DFT results

| crystal | method | remark | result |
|---|---|---|---|
| Rh(001)/CaTiO₃(001) (orthorhombic perovskite structure) | r²SCAN+rVV10 with HSE06 band edges | - | n-SBH 0.59 eV |
| 4H-SiC(000-1) contacted by MgIn | r²SCAN with HSE06 band edges | this method failed its lab check | n-SBH 1.26 eV; p-SBH 1.88 eV |
| Cr(110)/CaO(001) (rock salt structure) | r²SCAN+rVV10 with HSE06 band edges | - | n-SBH 2.01 eV |
| P-3m1 Ta2C(01-11) on P42/mnm SnO2(101) | r²SCAN+rVV10 with HSE06 band edges | this method failed a lab check: a barrier's change between two metals on one substrate | n-SBH -0.22 eV; p-SBH 3.07 eV |